[r2SCAN+rVV10] perovskite cell of 8 SrTiO3 units with 4 of its strontium atoms replaced by calcium, one quasi-random cell, stress-free (remark: not checked against measurements; the perovskite cell's tilts and polarity may come from its cation order): E − 0.5 E(perovskite SrTiO3) − 0.5 E(perovskite CaTiO3) = 61.6 meV per formula unit
[HSE06 on r2SCAN+rVV10 geometries] (111)-stacked superlattice of perovskite-structured SrTiO3 and CaTiO3, 1 and 1 cation planes in turn, stress-free (remark: not checked against measurements): E − 0.5 E(perovskite SrTiO3) − 0.5 E(perovskite CaTiO3) = 65.8 meV per formula unit